r2SCAN meta-GGA run on Ta2NbRu2Cu, (110)-oriented film, ~8 Å thick, outermost Ru replaced by Ir finished: work function φ = 4.23 eV
HSE03 run on cubic Mn2CoSb(110) surface in F-43m, slab thickness = 4.2 Å finished: work function φ = 3.92 eV
HSE06 hybrid DFT run on tetragonal TaRh2Zn(100) surface in I4/mmm, slab thickness = 8.1 Å finished: work function φ = 4.47 eV
vdW-DF2 run on monoclinic AuSn2(001) surface in C2/c, slab thickness = 10.7 Å finished: work function φ = 4.60 eV
DFT (PBEsol) run on tetragonal ZrTi4Co(110) surface in P4/mmm, slab thickness = 8.4 Å finished: work function φ = 3.94 eV
r2SCAN+SOC run on rhombohedral CaPdCuGa(11-20) surface in R3m, slab thickness = 8.6 Å finished: work function φ = 3.91 eV
MS-PBEl run on orthorhombic TaPt2(001) surface in Cmcm, slab thickness = 11.8 Å finished: work function φ = 4.90 eV
HSE06 hybrid DFT run on Pt3Ag2, (0001)-oriented film, ~12 Å thick, outermost Pt replaced by Cu (remark: doubtful) finished: work function φ = 4.36 eV